DFT results

r2SCAN predicts that Nb₂W₂C₃ [C2/m] has an electronic DOS in a window of about ±0.2 eV centered on the Fermi energy of 0.362 states/eV per atom.